Within r2SCAN, Ag2Ga2S5Zn in Cm (-1% biaxial strain in the (001) plane) is found to have an electron band mass of 0.18 m₀. C8H9N3O2Se2 in P-1 was studied in r2SCAN+D3(BJ) (remark: doubtful), where its electron band mass equals 6.96 m₀. Within rVV10, LiPbRhTi in F-43m (remark: doubtful) is found to have an electron band mass of 1.06 m₀. CN4Si2 in Aea2 (+0.5% uniaxial strain along [010]) was studied in WC, where its electron band mass equals 0.92 m₀. CuF6Li3 in R3 was studied in r2SCAN (remark: doubtful), where its electron band mass equals 6.21 m₀. ordered Sc0.4Ga0.2Al0.4N in I-4m2 was studied in PBEsol, where its electron band mass equals 0.76 m₀. Na6Si2O7 (sodium pyrosilicate) in P2/c was studied in r2SCAN, where its electron band mass equals 0.49 m₀. Within PBEsol, ordered Sc0.4In0.4Ga0.2N in R3m (at 5 GPa) is found to have an electron band mass of 0.47 m₀. ordered Ga0.5Al0.5Se in P-6m2 (-1% biaxial strain in the (0001) plane) was studied in PBEsol+D3(BJ), where its electron band mass equals 0.56 m₀. Na2CdSnSSe3 in Cm was studied in HSE06, where its electron band mass equals 0.23 m₀. Within PBEsol, HfNO2Sc in I212121 (-1% biaxial strain in the (001) plane) is found to have an electron band mass of 0.56 m₀. GeHgSe4Sr in Ama2 was studied in PBEsol, where its electron band mass equals 0.45 m₀.